Task: estimate the LDA on r2SCAN+rVV10 geometries result for an m-HfO2 (-111) slab in vacuum (P21/c, 6 cation layers) (bare, doped with 1 La for Hf and 1 F for O per 44 Å² cell, dopants in the second cation layer) (remark: the same calculation in r2SCAN+rVV10 missed its lab check).
Answer: E_seg vs. slab center (negative favors segregation) -0.067 eV per La

Task: estimate the one-shot HSE06 on r2SCAN+rVV10 orbitals and geometries result for a freestanding (001)-oriented Hf0.5Zr0.5O2 thin film 6 cation layers thick, cut from the ferroelectric orthorhombic Pca2_1 phase (polar axis c, Hf and Zr in alternate planes, 1×2 cell, with 2 × (OH⁻ added on the positive face and H⁺ added on the negative face), doped with 2 La for Hf and 1 O vacancy per 53 Å² cell, dopants in the outermost cation layer at the polarization's positive face) (remark: the same calculation in r2SCAN+rVV10 missed its lab check; includes a lasting rearrangement of the host; the doped film is only metastable with the dopants in the middle).
Answer: E_seg vs. slab center (negative favors segregation) -1.016 eV per La